When KLaHf2Se6 (space group #123) is calculated with DFT-PBEsol, the volume is 27 Å^3/atom.
We ran DFT (LDA) on KH3F4 (space group #167) (remark: doubtful: it relaxed to a cell whose proportions differ from the given one's by over 8%) and found that its calculated band-gap energy is 7.5 eV.
When LiMo3S6 (space group #164) is calculated with vdW-DF-C09, the D(E) averaged from about 0.2 eV below to about 0.2 eV above EF is 0.569 states/eV per atom.
We ran PBE+D3(BJ) on wurtzite ZnO (space group P63mc) and found that its ρ is 5.604 g/cm3, its mean NN distance is 1.984 Å, its lattice parameter along the a axis is 3.255 Å, its unit cell dimension c is 5.256 Å and its shortest Zn nearest-neighbor distance is 1.984 Å. In experiments on it, the density is 5.7 g/cm³ (hexagonal, 293 K) and a = 3.24, c = 5.196 Å (wurtzite).
We ran DFT-r2SCAN on silicon carbide (SiC) (space group #194) (remark: doubtful: it includes the strain energy of another functional's geometry) and found that its enthalpy of formation is 0.5 eV atom⁻¹. In the lab, SiC (phase not stated) shows a formation enthalpy of -15 kcal/mol, or -0.325 eV/atom (298 K).
When HfZrO4 (space group P-4m2) (+1% biaxial strain in the (001) plane) is calculated with DFT-PBEsol, the frequency of the lowest Γ-point optical mode (negative values denote imaginary frequencies) is 72.29 1/cm and the orientationally averaged electronic relative permittivity εr,∞ is 5.377.
We ran MACE-MPA-0 (machine-learned potential) on Hf3VCN3 (space group #107) and found that its bulk modulus is 262 GPa.
When Cd2GeSiO6 (space group R3) is calculated with MACE-MPA-0 (machine-learned potential) (remark: without LO-TO splitting), the top zone-centre optical mode is 699 1/cm.
We ran WC on Cu3Sn (space group #225) (at the lattice parameters of Ge3Sn) and found that its calculated band-gap energy is 0.0 eV. Experiment gives unstrained Cu3Sn (phase not stated) a band gap of 0 eV (a metal, no gap).
When VWO5 (space group #31) is calculated with DFT (LDA) (remark: doubtful: it includes the strain energy of another functional's geometry), the enthalpy of formation is -2.5 eV atom⁻¹.
We ran DFT-PBEsol on Hg2Mn3O5 (space group #139) and found that its volume is 13 Å^3/atom.
We ran DFT-PBE on VNbN2 (space group P3m1) (at 1.5 GPa) and found that its D(E) averaged from about 0.2 eV below to about 0.2 eV above EF is 0.546 states/eV per atom and its mean magnitude of the group velocity on the Fermi surface is 2.656 10⁵ m/s.
When RbAlSiO4 (space group #173) (uniaxial strain ε = +3% along [11-20]) is calculated with HSE06@PBE, the calculated lowest direct band-gap energy E_dir is 6.143 eV.
When Ga5PAs4 (space group #82) ((001) in-plane biaxial strain of +1.5%) is calculated with WC, the volume is 23 Å^3/atom.
When La2BiO2 (space group #139) is calculated with DFT (LDA) (remark: doubtful), the D(E) averaged from about 0.2 eV below to about 0.2 eV above EF is 0.151 states/eV per atom.
We ran revPBE+D3(BJ) on a nanosheet of CaH2O2 (in-plane strain: +1.5%, biaxial) and found that its electron affinity (EA) is 1.1 eV.